- O1 Si1 Y1 [R-3m, No. 166], neutral N at an interstitial site (N_i), cell size N_atoms = 24: DFT (r2SCAN) displacement d_max of the most displaced host atom 0.726 Å
- Mn1 Mo6 Te6 [C2/m, No. 12], neutral O at an interstitial site (O_i), cell size N_atoms = 26: r²SCAN+rVV10 (remark: not the ground state) displacement d_max of the most displaced host atom 0.469 Å
- Ag4 Cu1 [C2/m, No. 12], neutral N at an interstitial site (N_i), cell size N_atoms = 30: DFT (r2SCAN) displacement d_max of the most displaced host atom 0.221 Å
- Hf2 In1 N1 Ti1 [P4/mmm, No. 123], neutral O at an interstitial site (O_i), cell size N_atoms = 30: DFT-PBEsol displacement d_max of the most displaced host atom 0.264 Å
- Cd1 Cu2 S3 Se1 Sn1 [Cm, No. 8], neutral S self-interstitial (S_i), cell size N_atoms = 32: DFT (r2SCAN) displacement d_max of the most displaced host atom 0.911 Å
- Br6 Hf1 V1 [P-31m, No. 162], neutral Li at an interstitial site (Li_i), cell size N_atoms = 24: r²SCAN+D3(BJ) displacement d_max of the most displaced host atom 0.078 Å
- Ir1 Pt1 Sc2 [Cmmm, No. 65], neutral H at an interstitial site (H_i), cell size N_atoms = 32: DFT (r2SCAN) displacement d_max of the most displaced host atom 0.211 Å
- Al2 Co1 Hf1 [P4/mmm, No. 123], neutral B at an interstitial site (B_i), cell size N_atoms = 32: DFT (r2SCAN) displacement d_max of the most displaced host atom 0.118 Å
- La2 Ni1 O6 Zn1 [C2/m, No. 12], neutral H at an interstitial site (H_i), cell size N_atoms = 40: DFT (r2SCAN) displacement d_max of the most displaced host atom 0.470 Å
- Rh1 Ti3 Zn2 [P4mm, No. 99], neutral C at an interstitial site (C_i), cell size N_atoms = 24: DFT (r2SCAN) displacement d_max of the most displaced host atom 0.316 Å
- SnGe5Si8 [R3m], neutral Si vacancy (site 8 of 8), 42-atom cell: DFT (r2SCAN) displacement d_max of the most displaced host atom 1.988 Å
- As2 Ca1 Cu6 [P4/mmm, No. 123], neutral B at an interstitial site (B_i), cell size N_atoms = 36: DFT (r2SCAN) displacement d_max of the most displaced host atom 0.444 Å
- CaScCuSe3 [P21/m], neutral Li interstitial, 24-atom cell: DFT (r2SCAN) displacement d_max of the most displaced host atom 0.270 Å
- ordered Hf0.5Zr0.5SnS4 [I-4m2, No. 119], neutral Hf self-interstitial (Hf_i), cell size N_atoms = 24: hybrid DFT (HSE06) displacement d_max of the most displaced host atom 0.968 Å
- Ba4 O12 Sn3 Sr1 [Im-3m, No. 229], neutral Ba self-interstitial (Ba_i), cell size N_atoms = 40: DFT (r2SCAN) displacement d_max of the most displaced host atom 0.662 Å
- Cs3 F1 O4 S1 [P-43m, No. 215], neutral H at an interstitial site (H_i), cell size N_atoms = 36: DFT (r2SCAN) displacement d_max of the most displaced host atom 0.135 Å